Calculated properties

## A15 V3As
r²SCAN+SOC results
energy of formation: -0.53 eV/atom

## C1 Cl1 La2 in R-3m
AM05 results
energy of formation: -1.01 eV/atom